Simulation summary

the Si-Ge bond-breaking step in wet etching of SiGe (modeled by the SiH(SiH₃)₂-GeH₃ cluster) by liquid water (+3 explicit H2O, pure H2O, direct, no adduct) was studied in ωB97M-V/C-PCM//B3LYP-D4 (remark: this method missed its lab check), where its relative Gibbs energy of the pre-reactive complex (25 °C, separated reactants as zero) equals 33.7 kJ mol⁻¹, its relative Gibbs free energy of TS1 (Si-O bond making, Si-Ge bond breaking, 25 °C, separated reactants = 0) equals 138.2 kJ mol⁻¹, its Gibbs energy of the first intermediate relative to the separated reactants (with the bond broken and a new group on the center, 25 °C) equals 142.4 kJ/mol, its relative Gibbs energy ΔG of INT2 (bond cleaved, incoming group bound to the central atom, 25 °C, separated reactants as zero) equals 124.2 kJ mol⁻¹, its free energy at 25 °C of the third activated complex (2 hydrogen transfers) with the separated reactants taken as zero equals 123.8 kJ mol⁻¹ and its ΔG of the product complex vs. separated reactants (25 °C) equals -13.5 kJ mol⁻¹.

Within PBE0-D3(BJ)/SMD//B3LYP-D4, the aqueous cleavage of the Si-Ge bond of SiH(GeH3)(SiH3)-GeH3 (a cluster model of SiGe) by HF2⁻ (3 further explicit waters, etchant at 1 mol/L, associative path) (remark: this method missed its lab check) is found to have a relative Gibbs energy of the pre-reactive complex (25 °C, separated reactants as zero) of 32.3 kJ mol⁻¹, a Gibbs free energy of the first transition state (Si-F bond formation) relative to the separated reactants at 25 °C of 67.4 kJ mol⁻¹, a relative free energy ΔG of the adduct IM1 at 25 °C (separated reactants taken as zero) of 63.4 kJ mol⁻¹, a relative Gibbs energy ΔG of INT2 (bond cleaved, incoming group bound to the central atom, 25 °C, separated reactants as zero) of 95.9 kJ mol⁻¹, a free energy at 25 °C of the third activated complex (2 hydrogen transfers) with the separated reactants taken as zero of 107.4 kJ mol⁻¹ and a ΔG of the product complex vs. separated reactants (25 °C) of -3.5 kJ mol⁻¹.

aqueous In-N scission with HF as the etching species (In(OH)₂(H₂O)-NHIn(OH)₂(H₂O) cluster for InN) (explicit solvation by 3 further H2O, 1 mol dm⁻³ etchant, mechanism in which the metal first coordinates the new ligand) was studied in ωB97M-V/C-PCM//B3LYP-D4 (remark: this method missed its lab check; includes the metal's uptake of water; the metal may hold too few waters; forms with a further bridge, which can be much lower, were left out), where its relative Gibbs energy of the pre-reactive complex (25 °C, separated reactants as zero) equals -66.5 kJ mol⁻¹, its Gibbs free energy of the first transition state (In-F bond formation) relative to the separated reactants at 25 °C equals -41.8 kJ mol⁻¹, its ΔG(INT) relative to isolated reactants (bond unbroken, new metal-bound group other than H₂O, T = 25 °C) equals -84.9 kJ mol⁻¹, its Gibbs free energy of TS2 (In–N bond cleavage with H transfer) relative to the separated reactants at 25 °C equals -1.7 kJ mol⁻¹ and its ΔG of the product complex vs. separated reactants (25 °C) equals -64.5 kJ mol⁻¹.

the Si-H oxidation step for SiGe in aqueous PAA (peracetic acid) modeled with the Si(GeH₃)₃-H cluster (3 additional explicit water molecules, 1 M etchant, single-step oxidation) was studied in r2SCAN-D4/SMD//B3LYP-D4 (remark: this method missed its lab check), where its relative Gibbs energy of the pre-reactive complex (25 °C, separated reactants as zero) equals 21.3 kJ mol⁻¹, its Gibbs energy of the transition state relative to the separated reactants (Si-O forms, H-O forms, Si-H breaks, O-O breaks and H transfer, 25 °C) equals 74.6 kJ/mol and its ΔG of the product complex vs. separated reactants (25 °C) equals -377.7 kJ mol⁻¹.

the aqueous cleavage of the Si-O bond of Si(OSiH3)F2-OSiH3 (a cluster model of SiO2) by water (helped by H2SO4) (3 further explicit waters, etchant at 1 mol/L, its parts already together, associative path) was studied in LC-ωPBE-D3(BJ)/SMD//B3LYP-D4 (remark: this method missed its lab check), where its relative Gibbs energy of the pre-reactive complex (25 °C, separated reactants as zero) equals 33.3 kJ mol⁻¹, its Gibbs free energy of the first transition state (Si-O bond formation) relative to the separated reactants at 25 °C equals 60.6 kJ mol⁻¹, its relative free energy ΔG of the adduct IM1 at 25 °C (separated reactants taken as zero) equals 48.4 kJ mol⁻¹, its G_rel of the 2nd TS (2 H transfers, T = 25 °C, zero at isolated reactants) equals 52.0 kJ mol⁻¹, its ΔG(separated reactants → adduct Int2) at 25 °C equals 49.2 kJ mol⁻¹ and its G(TS3, Si-O breaking) − ΣG(isolated reactants) at 25 °C equals 63.0 kJ mol⁻¹.

aqueous Si-O scission with H₃PO₄ as the etching species (Si(OSiH₃)₂Cl-OSiH₃ cluster for SiO₂) (microsolvated by 3 extra waters, 1 mol/L etchant, associative route) was studied in r2SCAN-D4/SMD//B3LYP-D4 (remark: this method missed its lab check), where its relative Gibbs energy of the pre-reactive complex (25 °C, separated reactants as zero) equals 33.4 kJ mol⁻¹, its Gibbs free energy of the first transition state (Si-O bond formation) relative to the separated reactants at 25 °C equals 53.3 kJ mol⁻¹, its Gibbs free energy change for forming the intermediate adduct from the separated reactants at 25 °C equals 42.0 kJ mol⁻¹, its Gibbs free energy of TS2 (Si–O bond cleavage with H transfer) relative to the separated reactants at 25 °C equals 68.9 kJ mol⁻¹ and its ΔG of the product complex vs. separated reactants (25 °C) equals 39.1 kJ mol⁻¹.

the aqueous HO₂⁻ etch step that breaks the Si-O bond of the SiO₂ model cluster Si(OSiH₃)₂F-OSiH₃ but not the etchant's O-O bond (microsolvated by 3 extra waters, 1 mol/L etchant, associative route) was studied in ωB97M-V/C-PCM//B3LYP-D4 (remark: this method missed its lab check), where its relative Gibbs energy of the pre-reactive complex (25 °C, separated reactants as zero) equals 23.1 kJ mol⁻¹, its Gibbs free energy of the first transition state (Si-O bond formation) relative to the separated reactants at 25 °C equals 24.4 kJ mol⁻¹, its Gibbs free energy change for forming the intermediate adduct from the separated reactants at 25 °C equals -20.8 kJ mol⁻¹, its Gibbs free energy of TS2 (Si–O bond cleavage with H transfer) relative to the separated reactants at 25 °C equals 44.3 kJ mol⁻¹ and its ΔG of the product complex vs. separated reactants (25 °C) equals -13.6 kJ mol⁻¹.

the aqueous cleavage of the Si-O bond of Si(CH3)3-OSi(OH)3 (a cluster model of a silylated oxide or low-k film) by HF with H3O⁺ (direct reaction with 1 M pre-associated etchant without forming an adduct, 3 extra explicit solvent waters) was studied in r2SCAN-D4/SMD//B3LYP-D4 (remark: this method missed its lab check), where its relative Gibbs energy of the pre-reactive complex (25 °C, separated reactants as zero) equals 19.5 kJ mol⁻¹, its free-energy barrier from the separated reactants at 25 °C for forming Si–F and breaking Si–O with 3 H transfers equals 95.6 kJ mol⁻¹ and its ΔG of the product complex vs. separated reactants (25 °C) equals 10.6 kJ mol⁻¹.

Within LC-ωPBE-D3(BJ)/SMD//B3LYP-D4, the aqueous cleavage of the Si-N bond of Si(NHSiH3)2(OH)-NHSiH3 (a cluster model of silicon nitride) by H2F3⁻ (3 further explicit waters, etchant at 1 mol/L, associative path) (remark: this method missed its lab check) is found to have a relative Gibbs energy of the pre-reactive complex (25 °C, separated reactants as zero) of 22.3 kJ mol⁻¹, a Gibbs free energy of the first transition state (Si-F bond formation) relative to the separated reactants at 25 °C of 46.6 kJ mol⁻¹, a Gibbs free energy change for forming the intermediate adduct from the separated reactants at 25 °C of 12.7 kJ mol⁻¹ and a ΔG of the product complex vs. separated reactants (25 °C) of -32.6 kJ mol⁻¹.

Within r2SCAN-D4/SMD//B3LYP-D4, the aqueous cleavage of the Si-Si bond of Si(SiH3)(OH)2-SiH3 (a cluster model of silicon) by acid hydrolysis with H3O⁺ (3 further explicit waters, etchant at 1 mol/L, direct path with no adduct) (remark: this method missed its lab check; probably too high, as the hydronium must stay beside the bond) is found to have a relative Gibbs energy of the pre-reactive complex (25 °C, separated reactants as zero) of 24.0 kJ mol⁻¹, a ΔG_TS vs. isolated reactants (Si–O formation + Si–Si scission + 3 H transfers, T = 25 °C) of 132.1 kJ mol⁻¹ and a ΔG of the product complex vs. separated reactants (25 °C) of -66.0 kJ mol⁻¹.

the aqueous oxidation of the Si-Si bond of Si(OSiH3)(SiH3)(OH)-SiH3 (a cluster model of silicon with oxygen) by H2O2 (3 further explicit waters, etchant at 1 mol/L, multistep oxidation) was studied in LC-ωPBE-D3(BJ)/SMD//B3LYP-D4 (remark: this method missed its lab check), where its relative Gibbs energy of the pre-reactive complex (25 °C, separated reactants as zero) equals 23.5 kJ mol⁻¹, its G(TS1) − ΣG(isolated reactants) at 25 °C (Si–O bond formation and 3 H transfers) equals 77.6 kJ mol⁻¹, its Gibbs free energy change for forming the intermediate adduct from the separated reactants at 25 °C equals 69.6 kJ mol⁻¹, its Gibbs free energy of TS2 (Si–O bond formation, Si–Si and O–O bond cleavage, 3 H transfers) relative to the separated reactants at 25 °C equals 115.3 kJ mol⁻¹ and its ΔG of the product complex vs. separated reactants (25 °C) equals -516.9 kJ mol⁻¹.

aqueous Si–C bond cleavage by H2O, assisted by NH₃, in the low-k organosilicate model cluster SiF₃-CH₃ (microsolvated by 3 extra waters, 1 mol/L etchant, associative route) was studied in ωB97M-V/C-PCM//B3LYP-D4 (remark: this method missed its lab check), where its relative Gibbs energy of the pre-reactive complex (25 °C, separated reactants as zero) equals 36.8 kJ mol⁻¹, its G(TS1) − G(separated reactants) for Si–O bond formation with H transfer at 25 °C equals 36.5 kJ mol⁻¹, its Gibbs free energy change for forming the intermediate adduct from the separated reactants at 25 °C equals -5.8 kJ mol⁻¹, its Gibbs energy of the second transition state relative to the separated reactants (Si-O forms, Si-C breaks and H transfer, 25 °C) equals 133.7 kJ/mol and its ΔG of the product complex vs. separated reactants (25 °C) equals -115.8 kJ mol⁻¹.

the aqueous oxidation of the Ge-Si bond of GeH(GeH3)(SiH3)-SiH3 (a cluster model of SiGe) by H2O2 (3 further explicit waters, etchant at 1 mol/L, multistep oxidation) was studied in LC-ωPBE-D3(BJ)/SMD//B3LYP-D4 (remark: this method missed its lab check), where its relative Gibbs energy of the pre-reactive complex (25 °C, separated reactants as zero) equals 28.1 kJ mol⁻¹, its ΔG of INT relative to isolated reactants at 25 °C (bond broken, vacated site empty) equals 119.2 kJ mol⁻¹, its Gibbs energy of the second transition state relative to the separated reactants (Ge-O forms and O-O breaks, 25 °C) equals 164.2 kJ/mol and its ΔG of the product complex vs. separated reactants (25 °C) equals -382.8 kJ mol⁻¹.

the aqueous cleavage of the In-O bond of In(OH)2(H2O)-OSn(OH)3 (a cluster model of an oxide of In, Ga, Zn or Sn, such as IGZO or ITO) by acid hydrolysis with H3O⁺ (3 further explicit waters, etchant at 1 mol/L, hydrolysis) was studied in ωB97M-V/C-PCM//B3LYP-D4 (remark: this method missed its lab check; includes the metal's uptake of water; the metal may hold too few waters; forms with a further bridge, which can be much lower, were left out), where its relative Gibbs energy of the pre-reactive complex (25 °C, separated reactants as zero) equals -130.4 kJ mol⁻¹, its ΔG(separated reactants → TS) at 25 °C for In–O rupture equals -61.9 kJ mol⁻¹ and its ΔG of the product complex vs. separated reactants (25 °C) equals -64.9 kJ mol⁻¹.

the aqueous cleavage of the Si-O bond of Si(CH2NH2)(OH)2-OSiH3 (a cluster model of a low-k film or a silane's monolayer) by HF2⁻ (3 further explicit waters, etchant at 1 mol/L, associative path) was studied in r2SCAN-D4/SMD//B3LYP-D4 (remark: this method missed its lab check), where its relative Gibbs energy of the pre-reactive complex (25 °C, separated reactants as zero) equals -49.0 kJ mol⁻¹, its Gibbs free energy of the first transition state (Si-F bond formation) relative to the separated reactants at 25 °C equals -25.4 kJ mol⁻¹, its Gibbs free energy change for forming the intermediate adduct from the separated reactants at 25 °C equals -43.6 kJ mol⁻¹, its ΔG‡(TS2) with respect to the separated reactants for Si–O bond scission at 25 °C equals -3.5 kJ mol⁻¹ and its ΔG of the product complex vs. separated reactants (25 °C) equals -36.7 kJ mol⁻¹.

Within r2SCAN-D4/SMD//B3LYP-D4, the aqueous cleavage of the Si-O bond of Si(OH)2F-OSi(OH)3 (a cluster model of SiO2) by acetic acid (3 further explicit waters, etchant at 1 mol/L, associative path) (remark: this method missed its lab check) is found to have a relative Gibbs energy of the pre-reactive complex (25 °C, separated reactants as zero) of -1.3 kJ mol⁻¹, a Gibbs free energy of the first transition state (Si-O bond formation) relative to the separated reactants at 25 °C of 31.4 kJ mol⁻¹, a relative free energy ΔG of the adduct IM1 at 25 °C (separated reactants taken as zero) of 27.7 kJ mol⁻¹, a Gibbs free energy of the second transition state (H transfer) relative to the separated reactants at 25 °C of 59.9 kJ mol⁻¹, a ΔG(separated reactants → adduct Int2) at 25 °C of 62.3 kJ mol⁻¹ and a G(TS3, Si-O breaking) − ΣG(isolated reactants) at 25 °C of 70.1 kJ mol⁻¹.

Within ωB97M-V/C-PCM//B3LYP-D4, H₃O⁺-promoted hydrolysis of the Ge–O bond of the SiGe oxide model cluster Ge(OH)₃-OSi(OH)₃ in water (microsolvated by 3 extra waters, 1 mol/L etchant, associative route) (remark: this method missed its lab check; probably too high, as the hydronium must stay beside the bond) is found to have a relative Gibbs energy of the pre-reactive complex (25 °C, separated reactants as zero) of 34.2 kJ mol⁻¹, a relative free energy ΔG of the adduct IM1 at 25 °C (separated reactants taken as zero) of 49.5 kJ mol⁻¹, a ΔG(separated reactants → adduct Int2) at 25 °C of 68.7 kJ mol⁻¹ and a ΔG of the product complex vs. separated reactants (25 °C) of 48.3 kJ mol⁻¹.

Within LC-ωPBE-D3(BJ)/SMD//B3LYP-D4, aqueous In-As scission with HBr as the etching species (In(OH)₂(H₂O)-AsH₂ cluster for InAs) (3 additional explicit water molecules, 1 M preassociated etchant, incoming ligand binds to the metal first) (remark: this method missed its lab check; includes the metal's uptake of water; the metal may hold too few waters) is found to have a relative Gibbs energy of the pre-reactive complex (25 °C, separated reactants as zero) of -50.0 kJ mol⁻¹, a Gibbs free energy of the first transition state (In-Br bond formation) relative to the separated reactants at 25 °C of -30.1 kJ mol⁻¹, a free-energy difference at 25 °C (first intermediate, with the bond intact and a non-water entering group attached to the metal, minus separated reactants) of -75.6 kJ mol⁻¹, a G_rel of the 2nd TS (3 H transfers, T = 25 °C, zero at isolated reactants) of 11.2 kJ mol⁻¹, a G(INT2) − G(separated reactants) at 25 °C (bond intact, new non-aqua ligand on the metal) of -31.7 kJ mol⁻¹ and a G(TS3, In-As breaking) − ΣG(isolated reactants) at 25 °C of -16.2 kJ mol⁻¹.

Within LC-ωPBE-D3(BJ)/SMD//B3LYP-D4, the Si-N hydrolysis step in acidic wet etching of SiBN (modeled by the Si(OH)₃-NHBH₂ cluster) with aqueous H₃O⁺ (microsolvated by 3 extra waters, 1 mol/L etchant, associative route) (remark: this method missed its lab check; probably too high, as the hydronium must stay beside the bond) is found to have a relative Gibbs energy of the pre-reactive complex (25 °C, separated reactants as zero) of 30.0 kJ mol⁻¹, a Gibbs free energy of the first transition state (Si-O bond formation) relative to the separated reactants at 25 °C of 95.4 kJ mol⁻¹, a Gibbs free energy change for forming the intermediate adduct from the separated reactants at 25 °C of 71.9 kJ mol⁻¹, a G_rel of the second TS (Si–N bond rupture with 2 H transfers, 25 °C, isolated reactants = 0) of 70.7 kJ mol⁻¹ and a ΔG of the product complex vs. separated reactants (25 °C) of 3.3 kJ mol⁻¹.

the aqueous cleavage of the Si-N bond of Si(NHSiH3)F2-NHSiH3 (a cluster model of silicon nitride) by OH⁻ (3 further explicit waters, etchant at 1 mol/L, associative path) was studied in ωB97M-V/SMD//B3LYP-D4 (remark: this method missed its lab check), where its relative Gibbs energy of the pre-reactive complex (25 °C, separated reactants as zero) equals 29.4 kJ mol⁻¹, its G(TS1) − G(separated reactants) for Si–O bond formation with H transfer at 25 °C equals 42.4 kJ mol⁻¹, its relative free energy ΔG of the adduct IM1 at 25 °C (separated reactants taken as zero) equals -50.0 kJ mol⁻¹, its Gibbs free energy of the second transition state (H transfer) relative to the separated reactants at 25 °C equals 5.0 kJ mol⁻¹, its ΔG(separated reactants → adduct Int2) at 25 °C equals 1.5 kJ mol⁻¹ and its ΔG of the product complex vs. separated reactants (25 °C) equals -73.0 kJ mol⁻¹.

the combined attack of HF(aq) and H₃O⁺(aq) that cleaves the Si–N bond in silicon nitride modeled as the cluster Si(OH)₃-NHSi(OH)₃ (associative mechanism, 3 additional explicit waters, preformed etchant complex at 1 mol/L) was studied in ωB97M-V/C-PCM//B3LYP-D4 (remark: this method missed its lab check), where its relative Gibbs energy of the pre-reactive complex (25 °C, separated reactants as zero) equals 12.7 kJ mol⁻¹, its Gibbs free energy change for forming the intermediate adduct from the separated reactants at 25 °C equals -28.3 kJ mol⁻¹, its ΔG‡(TS2) with respect to the separated reactants for Si–N bond scission at 25 °C equals -11.1 kJ mol⁻¹ and its ΔG of the product complex vs. separated reactants (25 °C) equals -87.5 kJ mol⁻¹.

the aqueous cleavage of the Si-O bond of Si((CH2)3NH2)(OH)2-OSiH3 (a cluster model of a low-k film or a silane's monolayer) by HF (3 further explicit waters, etchant at 1 mol/L, associative path) was studied in LC-ωPBE-D3(BJ)/SMD//B3LYP-D4 (remark: this method missed its lab check), where its relative Gibbs energy of the pre-reactive complex (25 °C, separated reactants as zero) equals -25.7 kJ mol⁻¹, its Gibbs free energy of the first transition state (Si-F bond formation) relative to the separated reactants at 25 °C equals 19.2 kJ mol⁻¹, its Gibbs free energy change for forming the intermediate adduct from the separated reactants at 25 °C equals 13.2 kJ mol⁻¹, its ΔG‡(TS2) with respect to the separated reactants for Si–O bond scission at 25 °C equals 32.3 kJ mol⁻¹ and its ΔG of the product complex vs. separated reactants (25 °C) equals 3.5 kJ mol⁻¹.

Within LC-ωPBE-D3(BJ)/SMD//B3LYP-D4, the aqueous oxidation of the Si-As bond of Si(OH)3-AsH2 (a cluster model of arsenic-doped silicon) by HO2⁻ (multistep oxidation in 1 M etchant with 3 extra explicit solvent waters) (remark: this method missed its lab check) is found to have a relative Gibbs energy of the pre-reactive complex (25 °C, separated reactants as zero) of -16.5 kJ mol⁻¹, a Gibbs free energy of the first transition state (Si-O bond formation) relative to the separated reactants at 25 °C of 23.1 kJ mol⁻¹, a Gibbs free energy change for forming the intermediate adduct from the separated reactants at 25 °C of 10.0 kJ mol⁻¹, a Gibbs free energy of TS2 (As–O bond formation, Si–As and O–O bond cleavage, H transfer) relative to the separated reactants at 25 °C of 43.9 kJ mol⁻¹ and a ΔG of the product complex vs. separated reactants (25 °C) of -388.9 kJ mol⁻¹.

Within PBE0-D3(BJ)/SMD//B3LYP-D4, the aqueous cleavage of the Si-H bond of Si(OSiH3)(SiH3)2-H (a cluster model of silicon's native oxide) by water (extra explicit H2O: 3, medium: pure water, mechanism: associative) (remark: this method missed its lab check) is found to have a relative Gibbs energy of the pre-reactive complex (25 °C, separated reactants as zero) of 22.0 kJ mol⁻¹, a Gibbs free energy change for forming the intermediate adduct from the separated reactants at 25 °C of 88.5 kJ mol⁻¹, a free energy of the Si–H cleavage/H-transfer transition state TS2 at 25 °C relative to the reactants at infinite separation of 82.6 kJ mol⁻¹ and a ΔG of the product complex vs. separated reactants (25 °C) of -54.3 kJ mol⁻¹.

Within ωB97M-V/C-PCM//B3LYP-D4, the aqueous cleavage of the Si-Si bond of SiH(NH2)2-SiH3 (a cluster model of silicon-rich nitride) by OH⁻ (3 further explicit waters, etchant at 1 mol/L, associative path) (remark: this method missed its lab check) is found to have a relative Gibbs energy of the pre-reactive complex (25 °C, separated reactants as zero) of 38.6 kJ mol⁻¹, a Gibbs free energy of the first transition state (Si-O bond formation) relative to the separated reactants at 25 °C of 44.0 kJ mol⁻¹, a relative free energy ΔG of the adduct IM1 at 25 °C (separated reactants taken as zero) of 16.8 kJ mol⁻¹, a ΔG_TS2 (Si-Si breaking, T = 25 °C, relative to the free reactants) of 19.3 kJ mol⁻¹, a relative Gibbs energy ΔG of INT2 (bond cleaved, incoming group bound to the central atom, 25 °C, separated reactants as zero) of -15.8 kJ mol⁻¹ and a free energy of the H-transfer transition state TS3 relative to the isolated reactants at 25 °C of -2.5 kJ mol⁻¹.

Within PBE0-D3(BJ)/SMD//B3LYP-D4, the oxidation of the Ge–Ge bond in the Ge model cluster GeH₂(GeH₃)-GeH₃ by aqueous HOCl (3 additional explicit water molecules, 1 M etchant, single-step oxidation) (remark: this method missed its lab check) is found to have a relative Gibbs energy of the pre-reactive complex (25 °C, separated reactants as zero) of 25.8 kJ mol⁻¹, a Gibbs energy of the transition state relative to the separated reactants (2 Ge-O bonds form, Ge-Ge breaks, O-Cl breaks and H transfer, 25 °C) of 119.8 kJ/mol and a ΔG of the product complex vs. separated reactants (25 °C) of -262.1 kJ mol⁻¹.

the hydrolysis of the Si–C bond in Si(OH)₃-CH₂CH₂SiH₃ (a cluster model of SiC or SiCO) by water in aqueous solution (+3 explicit H2O, pure H2O, direct, no adduct) was studied in r2SCAN-D4/SMD//B3LYP-D4 (remark: this method missed its lab check), where its relative Gibbs energy of the pre-reactive complex (25 °C, separated reactants as zero) equals 10.8 kJ mol⁻¹, its Gibbs energy of the transition state relative to the separated reactants (Si-O forms, Si-C breaks and 4 H transfers, 25 °C) equals 181.5 kJ/mol and its ΔG of the product complex vs. separated reactants (25 °C) equals -84.8 kJ mol⁻¹.

the aqueous cleavage of the Si-O bond of Si(OH)3-OSi(OH)3 (a cluster model of SiO2) by water (helped by NH4⁺) (3 further explicit waters, etchant at 1 mol/L, associative path) was studied in PBE0-D3(BJ)/SMD//B3LYP-D4 (remark: this method missed its lab check), where its relative Gibbs energy of the pre-reactive complex (25 °C, separated reactants as zero) equals -1.0 kJ mol⁻¹, its relative free energy ΔG of the adduct IM1 at 25 °C (separated reactants taken as zero) equals 58.8 kJ mol⁻¹, its ΔG(separated reactants → adduct Int2) at 25 °C equals 74.0 kJ mol⁻¹, its free energy of the H-transfer transition state TS3 relative to the isolated reactants at 25 °C equals 78.4 kJ mol⁻¹, its Gibbs free energy of the third intermediate (adduct) relative to the separated reactants at 25 °C equals 75.6 kJ mol⁻¹ and its G_rel of the 4th TS (Si–O bond-breaking step, 25 °C, separated reactants as reference) equals 76.6 kJ mol⁻¹.

the aqueous cleavage of the Si-O bond of Si(OH)2-O in the ring Si(OH)2O(Si(OH)2O)3 (a cluster model of SiO2) by HF (3 further explicit waters, etchant at 1 mol/L, associative path) was studied in ωB97M-V/SMD//B3LYP-D4 (remark: this method missed its lab check), where its relative Gibbs energy of the pre-reactive complex (25 °C, separated reactants as zero) equals 9.3 kJ mol⁻¹, its G(TS1) − G(separated reactants) for Si–F bond formation with H transfer at 25 °C equals 53.1 kJ mol⁻¹, its relative free energy ΔG of the adduct IM1 at 25 °C (separated reactants taken as zero) equals 11.0 kJ mol⁻¹, its ΔG(separated reactants → adduct Int2) at 25 °C equals 34.8 kJ mol⁻¹, its Gibbs free energy of the third intermediate (adduct) relative to the separated reactants at 25 °C equals 23.7 kJ mol⁻¹ and its G_rel of the 4th TS (Si–O bond-breaking step, 25 °C, separated reactants as reference) equals 26.1 kJ mol⁻¹.

the breaking of the Sc-O bond in a cluster model of Sc₂O₃, Sc(OH)₂(H₂O)-OSc(OH)₂(H₂O), on reaction with OH⁻ in the aqueous phase (hydrolysis in 1 M etchant with 3 extra explicit solvent waters) was studied in r2SCAN-D4/SMD//B3LYP-D4 (remark: this method missed its lab check; includes the metal's uptake of water; the metal may hold too few waters; forms with a further bridge, which can be much lower, were left out), where its relative Gibbs energy of the pre-reactive complex (25 °C, separated reactants as zero) equals -88.4 kJ mol⁻¹, its ΔG(separated reactants → TS) at 25 °C for Sc–O rupture equals -41.6 kJ mol⁻¹ and its ΔG of the product complex vs. separated reactants (25 °C) equals -52.6 kJ mol⁻¹.

aqueous Ge-O scission with H₃PO₄ as the etching species (Ge(OH)F₂-OGe(OH)₃ cluster for GeO₂) (microsolvated by 3 extra waters, 1 mol/L etchant, associative route) was studied in r2SCAN-D4/SMD//B3LYP-D4 (remark: this method missed its lab check), where its relative Gibbs energy of the pre-reactive complex (25 °C, separated reactants as zero) equals -5.1 kJ mol⁻¹, its Gibbs free energy of the first transition state (Ge-O bond formation) relative to the separated reactants at 25 °C equals 3.5 kJ mol⁻¹, its relative free energy ΔG of the adduct IM1 at 25 °C (separated reactants taken as zero) equals -23.4 kJ mol⁻¹, its Gibbs free energy change ΔG on going from the separated reactants to the second TS (Ge–O bond formation) at 25 °C equals -7.0 kJ mol⁻¹, its ΔG(separated reactants → adduct Int2) at 25 °C equals -23.3 kJ mol⁻¹ and its free energy of the H-transfer transition state TS3 relative to the isolated reactants at 25 °C equals -14.5 kJ mol⁻¹.

the Ga-As hydrolysis step in acidic wet etching of GaAs (modeled by the Ga(OH)₂(H₂O)-AsH₂ cluster) with aqueous H₃O⁺ (no further explicit waters, etchant at 1 mol/L, hydrolysis) was studied in r2SCAN-D4/SMD//B3LYP-D4 (remark: this method missed its lab check; includes the metal's uptake of water; the metal may hold too few waters; with so few waters the separated reactants lie too high, so the etchant seems too reactive), where its relative Gibbs energy of the pre-reactive complex (25 °C, separated reactants as zero) equals -64.2 kJ mol⁻¹, its G(TS1) − G(separated reactants) for H transfer at 25 °C equals 2.1 kJ mol⁻¹, its Gibbs free energy of the intermediate (bond intact, no new ligand other than water on the metal) relative to the separated reactants at 25 °C equals -40.9 kJ mol⁻¹, its ΔG‡(TS2) with respect to the separated reactants for Ga–As bond scission at 25 °C equals -29.7 kJ mol⁻¹ and its ΔG of the product complex vs. separated reactants (25 °C) equals -33.1 kJ mol⁻¹.